Calculated properties

Crystal & Symmetry & Functional & Computed onset above band gap [eV] & Onset of direct absorption at 10 per μm [eV] & Direct absorption at 589 nm [per μm] & Efficiency of an ideal solar cell 0.5 μm thick by direct absorption [%] \\
\hline
Rb₂Pd₃HfS₆ & Fmmm & r²SCAN shifted to the HSE06 gap & 0.53 & 2.84 & 0.00 & 8.0 \\
Tl₂ZrI₅Cl & I4mm & r²SCAN+rVV10 shifted to the HSE06 gap & 0.35 & 2.93 & 0.00 & 11.3 \\